An O atom (bonded to 1 In, 1 Ga and 1 Zn; 3.06 Å from the defect) at an O vacancy (charge +2; the missing O was bonded to 1 In and 2 Zn; nearest metals Zn at 2.6 Å, Zn at 2.7 Å, In at 3.1 Å, Zn at 3.5 Å and Ga at 3.6 Å) in amorphous InGaZnO4 generated with a cooling rate of 270 K/ps was studied in DFT (r2SCAN) (remark: such values missed their lab check; a learned potential made the glass; includes a lasting rearrangement of the glass), where its ¹⁷O quadrupolar coupling constant C_Q equals 6.03 MHz and its EFG asymmetry parameter η equals 0.19.